Calculated properties

GaPtO2 in R-3m was studied in phonons alone in r²SCAN, at 300 K, where its mean free path of conduction electrons at room temperature with the r2SCAN meta-GGA equals 42.0 nm.
Within phonons alone in r²SCAN, at 300 K, PtLaSb in P63mc is found to have a mean free path of conduction electrons at room temperature with the r2SCAN meta-GGA of 11.7 nm.